When an O atom (neighbours In at 2.06 Å (which has 5 O), In at 2.09 Å (4 O), In at 2.10 Å (5 O); 2.63 Å from the defect) at interstitial H (charge -1; as H on metal; nearest metals Zn at 1.8 Å, In at 2.0 Å, In at 3.3 Å, In at 3.3 Å and In at 3.4 Å) in amorphous In-Zn oxide (In:Zn = 5:1) is calculated with HSE06 on r²SCAN geometries (remark: such values missed their lab check; a learned potential made the glass; usually not the lowest form at this charge), the nuclear quadrupole coupling constant C_Q of ¹⁷O is 4.76 MHz and the quadrupole asymmetry parameter η is 0.16. We ran HSE06 on r²SCAN geometries on an O atom (bonded to 2 Ga and 1 Zn; 2.81 Å from the defect) at an O vacancy (charge +2; the missing O was bonded to 3 Ga and 1 Zn; nearest metals Ga at 2.4 Å, Ga at 2.4 Å, Ga at 2.5 Å, Zn at 2.7 Å and Zn at 3.0 Å) in gallium zinc oxide (amorphous, 2 Ga per 1 Zn) (remark: such values missed their lab check; a learned potential made the glass; includes a lasting rearrangement of the glass) and found that its nuclear quadrupole coupling constant C_Q of ¹⁷O is -5.55 MHz. When an O atom (bonded to 3 In at 2.10 to 2.15 Å) in amorphous InGaZnO_x (In/Ga/Zn molar ratio 2/1/2) (non-defective cell, melt-quench realization 6) is calculated with DFT (r2SCAN) (remark: such values missed their lab check; a learned potential made the glass), the nuclear quadrupole coupling constant C_Q of ¹⁷O is 2.95 MHz and the quadrupole asymmetry parameter η is 0.19. We ran HSE06 on r²SCAN geometries on an O atom (bonded to 3 Ga; 3.90 Å from the defect) at interstitial H (charge +1; as a hydroxyl; nearest metals Ga at 2.4 Å, Zn at 2.7 Å, In at 2.7 Å, Ga at 2.8 Å and In at 3.2 Å) in amorphous InGaZnO_x (In/Ga/Zn molar ratio 3/2/1) (remark: such values missed their lab check; a learned potential made the glass) and found that its nuclear quadrupole coupling constant C_Q of ¹⁷O is 5.16 MHz. When an O atom (bonded to 1 In and 2 Ga; 3.07 Å from the defect) at interstitial H (charge +1; as a hydroxyl; nearest metals Ga at 2.3 Å, In at 2.6 Å, In at 2.8 Å, Ga at 3.1 Å and In at 3.2 Å) in amorphous InGaZnO_x (In/Ga/Zn molar ratio 2/1/1) is calculated with DFT (r2SCAN) (remark: such values missed their lab check; a learned potential made the glass; includes a lasting rearrangement of the glass), the nuclear quadrupole coupling constant C_Q of ¹⁷O is 5.82 MHz and the quadrupole asymmetry parameter η is 0.11. When an O atom (bonded to 1 In and 3 Zn; 3.03 Å from the defect) at an O vacancy with one H 3.6 Å away (charge -1; as H on metal; the missing O was bonded to 2 In and 1 Zn; the metals nearest to the vacant site are Zn at 1.4 Å, Ga at 1.5 Å, In at 2.4 Å, Zn at 2.9 Å and Zn at 3.5 Å) in amorphous phase of InGaZnO$_{4}$ (3 K/ps quench) is calculated with DFT (r2SCAN) (remark: such values missed their lab check; a learned potential made the glass; metals trap two of the electrons, and in HSE06 such forms are almost never as stable as charge +1), the nuclear quadrupole coupling constant C_Q of ¹⁷O is -2.49 MHz and the quadrupole asymmetry parameter η is 0.42. We ran HSE06 on r²SCAN geometries on an O atom (bonded to 4 Zn; 3.15 Å from the defect) at an O vacancy holding one H (charge -1; as H on metal; the missing O was bonded to 1 Ga and 3 Zn; nearest metals Ga at 1.7 Å, Zn at 1.8 Å, Zn at 2.3 Å, Zn at 2.6 Å and Zn at 3.1 Å) in gallium zinc oxide (amorphous, 1 Ga per 5 Zn) (remark: such values missed their lab check; a learned potential made the glass; it may ionize in a larger cell; metals trap two of the electrons, and in HSE06 such forms are almost never as stable as charge +1) and found that its nuclear quadrupole coupling constant C_Q of ¹⁷O is 3.00 MHz. When an O atom (bonded to 1 In and 2 Ga; 3.19 Å from the defect) at interstitial H (charge -1; as H on metal; nearest metals Ga at 1.7 Å, In at 1.8 Å, Ga at 2.7 Å, In at 3.1 Å and Ga at 3.3 Å) in indium gallium oxide (amorphous, 1 In per 1 Ga) is calculated with HSE06 on r²SCAN geometries (remark: such values missed their lab check; a learned potential made the glass; usually not the lowest form at this charge; includes a lasting rearrangement of the glass), the nuclear quadrupole coupling constant C_Q of ¹⁷O is 5.87 MHz. We ran DFT (r2SCAN) on an O atom (bonded to 3 Ga; 3.23 Å from the defect) at an O vacancy with one H 3.9 Å away (charge +1; as H on metal; the missing O was bonded to 3 Ga; the metals nearest to the vacant site are Ga at 1.8 Å, Ga at 2.1 Å, Ga at 2.4 Å, Ga at 2.9 Å and Ga at 3.2 Å) in gallium zinc oxide (amorphous, 5 Ga per 1 Zn) (remark: such values missed their lab check; a learned potential made the glass) and found that its nuclear quadrupole coupling constant C_Q of ¹⁷O is 5.89 MHz and its quadrupole asymmetry parameter η is 0.70. When an O atom (bonded to 2 In and 2 Zn at 1.91 to 2.26 Å) in indium zinc oxide (amorphous, 2 In per 1 Zn) (non-defective cell, melt-quench realization 3) is calculated with HSE06 on r²SCAN geometries (remark: such values missed their lab check; a learned potential made the glass), the nuclear quadrupole coupling constant C_Q of ¹⁷O is 2.20 MHz. When an O atom (bonded to 4 Zn at 1.87 to 2.06 Å) in gallium zinc oxide (amorphous, 1 Ga per 2 Zn) (non-defective cell, melt-quench realization 4) is calculated with DFT (r2SCAN) (remark: such values missed their lab check; a learned potential made the glass), the nuclear quadrupole coupling constant C_Q of ¹⁷O is -2.73 MHz and the quadrupole asymmetry parameter η is 0.40. When an O atom (bonded to 3 In and 1 Ga; 2.88 Å from the defect) at an O vacancy (charge 0; the missing O was bonded to 3 In; nearest metals In at 1.7 Å, In at 1.9 Å, In at 2.0 Å, In at 3.6 Å and Zn at 3.7 Å) in amorphous In-Ga-Zn oxide (In:Ga:Zn = 3:1:1) is calculated with LAK on r²SCAN geometries (remark: such values missed their lab check; a learned potential made the glass), the nuclear quadrupole coupling constant C_Q of ¹⁷O is 3.36 MHz. We ran HSE06 on r²SCAN geometries on an O atom (bonded to 1 In and 2 Ga; 2.94 Å from the defect) at interstitial H (charge -1; as a hydroxyl; nearest metals Zn at 2.4 Å, Ga at 2.6 Å, In at 2.7 Å, In at 2.8 Å and Ga at 3.0 Å) in amorphous In-Ga-Zn oxide (In:Ga:Zn = 2:3:1) (remark: such values missed their lab check; a learned potential made the glass; it may ionize in a larger cell; metals trap two of the electrons, and in HSE06 such forms are almost never as stable as charge +1) and found that its nuclear quadrupole coupling constant C_Q of ¹⁷O is 6.57 MHz. We ran DFT (r2SCAN) on an O atom (bonded to 2 In and 1 Ga at 1.92 to 2.15 Å) in indium gallium oxide (amorphous, 2 In per 1 Ga) (non-defective cell, melt-quench realization 5) (remark: such values missed their lab check; a learned potential made the glass) and found that its nuclear quadrupole coupling constant C_Q of ¹⁷O is 3.90 MHz and its quadrupole asymmetry parameter η is 0.34. When an O atom (bonded to 1 In and 3 Zn at 1.94 to 2.18 Å) in indium zinc oxide (amorphous, 1 In per 2 Zn) (non-defective cell, melt-quench realization 6) is calculated with DFT (r2SCAN) (remark: such values missed their lab check; a learned potential made the glass), the nuclear quadrupole coupling constant C_Q of ¹⁷O is 2.70 MHz and the quadrupole asymmetry parameter η is 0.76. We ran HSE06 on r²SCAN geometries on an O atom (neighbours Ga at 1.88 Å (which has 4 O), Zn at 2.01 Å (4 O), Zn at 2.04 Å (4 O), Zn at 2.07 Å (4 O); 3.14 Å from the defect) at an O vacancy (charge +2; the missing O was bonded to 2 Ga and 1 Zn; nearest metals Ga at 3.0 Å, Zn at 3.0 Å, Ga at 3.0 Å, Ga at 3.0 Å and Ga at 3.7 Å) in gallium zinc oxide (amorphous, 1 Ga per 1 Zn) (remark: such values missed their lab check; a learned potential made the glass; includes a lasting rearrangement of the glass) and found that its nuclear quadrupole coupling constant C_Q of ¹⁷O is 2.94 MHz and its quadrupole asymmetry parameter η is 0.85.